HfSiO4 in I41/amd, Fe migration by the interstitial mechanism, path: the lowest for long-range travel along one line, charge 0 / r2SCAN meta-GGA (remark: the supercell may bias an open shell's anisotropy; not checked against measurements) / slope of migration energy vs. tensile biaxial strain in the (001) plane -38 meV/% / min. dE_m/dε over orientations (uniaxial stress ∥ [100], tensile ε > 0) -26 meV/% / largest (most positive) strain coefficient of the migration energy among orientations, under uniaxial tension along [100] -11 meV/%
cubic Y2O3 in Ia-3, Fe migration by the interstitial mechanism, path: the lowest for long-range travel, charge 0 / r2SCAN meta-GGA (remark: a rival form or path lies close; the supercell may bias an open shell's anisotropy; not checked against measurements) / dE_m/dε for in-plane biaxial strain, (001) plane (ε > 0 in tension, min. over orientations) -45 meV/% / maximum ∂Em/∂ε_biax over orientations, (001) plane, tensile strain positive 13 meV/% / min. dE_m/dε over orientations (uniaxial stress ∥ [110], tensile ε > 0) -54 meV/% / largest (most positive) strain coefficient of the migration energy among orientations, under uniaxial tension along [110] 44 meV/%